{"compound": "FeMn2CoAl2", "space_group": "I4/mmm", "method": "r²SCAN+rVV10", "formation energy [eV per atom]": -0.22}